Simulation summary

formula; space group; case; method; remark; result
CrB-type GaLa(100) surface; No. 63; film thickness 8.9 Å; r²SCAN+SOC; -; density of states within about 0.2 eV of the Fermi level 0.887 states/eV per atom
D03 GaFe3; No. 225; Mo at the Ga position (Mo_Ga), substituted fraction x = 1/8; PBEsol; -; substitution energy 0.56 eV
Hf2WSi3C6; P3m1; neutral C vacancy (site 3 of 6), 36-atom cell, from the pure elements; PBEsol; -; formation energy 1.41 eV
IrMnHf2; No. 225; neutral Mn vacancy (V_Mn), 32-atom supercell, elemental reference states; MS-B86bl; doubtful: it includes the strain energy of another functional's geometry; formation energy 0.84 eV
Al3Co4Fe(110) surface; No. 123; film thickness 4.0 Å; PBEsol; -; "mean distance to the nearest neighbour 2.406 Å; distance between the film's outermost nuclei 2.441 Å; shortest distance between two atoms 2.315 Å"
NbTi4HfN6; No. 99; neutral Ti-on-Nb antisite defect (Ti_Nb), 48-atom supercell, elemental reference states; TM; doubtful: it includes the strain energy of another functional's geometry; formation energy -1.49 eV
In9La2Ca; No. 123; neutral In vacancy (V_In) (site 2 of 4), calculated in a cell of 24 atoms; HSE06; -; density of states within about 0.4 eV of the Fermi level 0.466 states/eV per atom
Cs2OsCl5Br; I4mm; (100) surface, 10.9 Å film; HSE12s; -; electron affinity 4.89 eV